Ti5Co4Cu (space group #123), (101) surface, 11.5 Å film / r2SCAN meta-GGA (remark: doubtful) / electron work function: 3.92 eV
SiSbTe3 (space group #148), two-dimensional crystal, 2 layers / r2SCAN+D3(BJ) / mean nearest-neighbour (NN) spacing: 2.591 Å / vertical distance between the top and bottom atoms: 11.15 Å / mean interlayer d-spacing: 7.239 Å
Mn2AuN (space group #166), (11-20) surface, 4.3 Å film / PBEsol+SOC (remark: doubtful) / total magnetic moment per atom: 0.95 Bohr magnetons per atom
Y4SnPTe2 (space group #10), neutral yttrium-on-tin antisite defect, 32-atom cell / r2SCAN meta-GGA / density of states within about 0.4 eV of the Fermi energy: 0.406 states/eV per atom
ordered AlAs0.4Sb0.6 (space group #160), (11-20) surface, 8.4 Å film / DFT (PBEsol) / CBM depth below vacuum: 4.29 eV
Ta2PdS6 (space group #12) / HSEsol / density of states within about 0.4 eV of the Fermi energy: 0.049 states/eV per atom
ordered Hg0.5Zn0.5Te (space group #122) / Stillinger-Weber (force field) / volume per atom: 30.9 Å3/atom
Ru4Ir4Co (space group I4/mmm), (110) surface, 11.3 Å film / r2SCAN meta-GGA / density of states within about 0.2 eV of the Fermi energy: 1.177 states/eV per atom
Pb4SnSe4Te (space group #166) / r2SCAN meta-GGA / a-axis lattice constant: 4.398 Å / c: 53.85 Å / calculated density: 7.683 g/cm³ / mean nearest-neighbour (NN) spacing: 3.090 Å / shortest interatomic distance d_min: 3.041 Å
CaHfO3 (space group #148), (0001) surface, 10.1 Å film / HSE06 hybrid DFT / mean nearest-neighbour (NN) spacing: 2.093 Å / film thickness (nucleus to nucleus): 8.617 Å / shortest interatomic distance d_min: 2.033 Å
HfSn2S2Se4, two-dimensional crystal / optB88-vdW / CBM depth below vacuum: 5.69 eV
CaY5Ag3 (space group Amm2) / PET-OMat-S (machine-learned potential) / ΔHf: -0.16 eV atom⁻¹